Formula	Space group	System	Method	Length of the most stretched Al–Sb bond at 0% tensile strain [Å]	Length of the most stretched Al–Sb bond at 1% tensile strain [Å]	Length of the most stretched Al–Sb bond at 2.5% tensile strain [Å]	Length of the most stretched Al–Sb bond at 5% tensile strain [Å]	Length of the most stretched Al–Sb bond at 7.5% tensile strain [Å]	Length of the most stretched Al–Sb bond at 10% tensile strain [Å]
cubic AlSb (aluminum antimonide)	F-43m, no. 216	under uniaxial tension along [110], all other stress components relaxed	r2SCAN	2.674	2.683	2.696	2.720	2.745	2.773